{"formula": "ScAlO3 (scandium aluminate)", "sg": "Cmcm, #63", "case": "(132) surface plane", "xc": "DFT-r2SCAN", "γ_surf [J m-2]": 1.39}
{"formula": "RuFe3Sr2Si4 (001)", "sg": "P1, #1", "xc": "DFT-r2SCAN", "γ_surf [J m-2]": 1.15}
{"formula": "MgCs2Ge4 (013)", "sg": "Pccn, #56", "xc": "DFT-r2SCAN", "γ_surf [J m-2]": 0.15}
{"formula": "Na2SiO3", "sg": "Cmc21", "case": "(100) surface", "xc": "DFT-r2SCAN", "γ_surf [J m-2]": 0.48}
{"formula": "Al3CuCo2 (001)", "sg": "P4/mmm, #123", "xc": "DFT-r2SCAN", "γ_surf [J m-2]": 1.76}
{"formula": "GaVNi2 (331)", "sg": "Fm-3m, #225", "case": "no spin", "xc": "DFT-r2SCAN", "γ_surf [J m-2]": 2.09}
{"formula": "NiMnZr (120)", "sg": "Amm2, #38", "xc": "DFT-r2SCAN", "γ_surf [J m-2]": 2.05}
{"formula": "NbTiMg2O5N (101)", "sg": "Pbca, #61", "xc": "DFT-r2SCAN", "γ_surf [J m-2]": 1.23}
{"formula": "ZnMgSe2 (103)", "sg": "I-42d, #122", "xc": "DFT-r2SCAN", "γ_surf [J m-2]": 0.59}
{"formula": "Pb2PoS (11-23)", "sg": "R-3m, #166", "xc": "r2SCAN+rVV10", "γ_surf [J m-2]": 0.43}
{"formula": "CrMg2O4 (100)", "sg": "Fd-3m, #227", "xc": "DFT-r2SCAN", "γ_surf [J m-2]": 1.40}
{"formula": "AgGaS2 (silver gallium sulfide)", "sg": "R-3m, #166", "case": "(11-26) surface plane", "xc": "DFT-r2SCAN", "γ_surf [J m-2]": 0.21}
{"formula": "CrMo4TiZr2N3 (001)", "sg": "P4/mmm, #123", "xc": "DFT-r2SCAN", "γ_surf [J m-2]": 1.69}
{"formula": "Ru3Ca2O8 (100)", "sg": "C2/m, #12", "xc": "DFT-r2SCAN", "γ_surf [J m-2]": 1.07}
{"formula": "Ga2Au (331)", "sg": "Fm-3m, #225", "xc": "DFT-r2SCAN", "γ_surf [J m-2]": 0.78}
{"formula": "Hg3AsS4Cl (11-23)", "sg": "P63mc, #186", "xc": "r2SCAN+rVV10", "γ_surf [J m-2]": 0.45}
{"formula": "CdPo", "sg": "F-43m", "case": "(211) surface", "xc": "DFT-r2SCAN", "γ_surf [J m-2]": 0.30}
{"formula": "Pd3NiS (10-10)", "sg": "R-3c, #167", "case": "no spin", "xc": "DFT-r2SCAN", "γ_surf [J m-2]": 1.10}
{"formula": "Mn6VNb (100)", "sg": "P4/mmm, #123", "xc": "DFT-r2SCAN", "γ_surf [J m-2]": 1.71}
{"formula": "Zn11Hf3 (130)", "sg": "Immm, #71", "xc": "DFT-r2SCAN", "γ_surf [J m-2]": 1.53}
{"formula": "Na2SrGe", "sg": "Fm-3m", "case": "(111) surface", "xc": "DFT-r2SCAN", "remark": "perhaps lowered by a distortion", "γ_surf [J m-2]": 0.31}
{"formula": "Mn4Ag2GeTe3 (102)", "sg": "P-4m2, #115", "xc": "r2SCAN+rVV10", "γ_surf [J m-2]": 0.40}
{"formula": "Os2RuO6 (211)", "sg": "P42/mnm, #136", "xc": "DFT-r2SCAN", "γ_surf [J m-2]": 1.82}
{"formula": "Co4Fe9 (110)", "sg": "I4/m, #87", "xc": "DFT-r2SCAN", "γ_surf [J m-2]": 2.77}